DFT results

According to DFT-r2SCAN, iron rhodium germanide (Fe₃Rh₄Ge) [P4/mmm, tetragonal] has a D(E_F) of 0.37 per eV per atom.
According to DFT-r2SCAN, Pd₉ZnAl₂ intermetallic [P4/mmm, tetragonal] has a D(E_F) of 0.82 per eV per atom.
According to DFT-r2SCAN, yttrium scandium sulfide (YSc₃S₄) [Cmmm, orthorhombic] has a D(E_F) of 0.50 per eV per atom.
At the DFT-r2SCAN level, Zr₆CuAl intermetallic [I4/mmm, tetragonal] shows a D(E_F) of 0.99 per eV per atom.
At the DFT-r2SCAN level, La₃Zn₄Sn₄ intermetallic [Immm, orthorhombic] shows a D(E_F) of 0.35 per eV per atom.
According to DFT-r2SCAN, MoCrNi₁₄ intermetallic [P4/mmm, tetragonal] has a D(E_F) of 1.17 per eV per atom.
According to DFT-r2SCAN, Ba₃Sr₃Ca intermetallic [C2/m, monoclinic] has a D(E_F) of 1.10 per eV per atom.
According to DFT-r2SCAN, scandium magnesium niobium carbide (Sc₂MgNbC) [P4/mmm, tetragonal] has a D(E_F) of 0.50 per eV per atom.